Computed values

When neutral Te on the Pt site (TePt) (next to 6 Se) in a sheet of ordered PtSe1.5Te0.5 (24-atom cell, from the pure elements) is calculated with GGA-PBEsol, the formation energy is 1.45 eV. When neutral In on the Sb site (InSb) (next to 4 In) in In2GaSb3 [P3m1, trigonal] (24-atom cell, from the pure elements) is calculated with r2SCAN+SOC (remark: doubtful: it includes the strain energy of another functional's geometry), the formation energy is 1.37 eV. When a (100)-oriented MnP-type PtSi surface (11.2 Å film) is calculated with GGA-PBEsol, the surface energy per unit area is 1.74 J/m². When a (100)-oriented Ta2O5 surface [Pmmn, orthorhombic] (7.7 Å film) is calculated with GGA-PBEsol, the surface energy per unit area is 0.70 J/m². When TiSnSe4 [C2/m, monoclinic] is calculated with r2SCAN+rVV10, the DOS near E_F (about ±0.2 eV) is 0.279 states/eV per atom. We ran LDA on HfTaSe2Te2 [Pm, monoclinic] and found that its DOS near E_F (about ±0.4 eV) is 0.452 states/eV per atom. When CdHgZn2Se4 [Pmm2, orthorhombic] is calculated with GGA-PBE, the volume is 26.7 A^3/atom. We ran r²SCAN on TiTa2NbC4 [P-1, triclinic] and found that its volume is 11.0 A^3/atom. When a neutral H interstitial defect (H_i) in ordered WGe0.25Si1.75 [Amm2, orthorhombic] (36-atom cell) is calculated with r²SCAN, the largest atomic shift in the host crystal is 0.149 Å. We ran r2SCAN+rVV10 on Sb substituting for Te (site 3 of 3) in NbWSTe3 [P3m1] (1 in 12) and found that its DOS near E_F (about ±0.4 eV) is 0.429 states/eV per atom. We ran GGA-PBE on a (100)-oriented ScAuGe surface [P4/nmm, tetragonal] (9.5 Å film) and found that its surface energy per unit area is 0.69 J/m². We ran LDA (VWN) on VWSi4 [Cmmm, orthorhombic] and found that its DOS near E_F (about ±0.2 eV) is 0.331 states/eV per atom.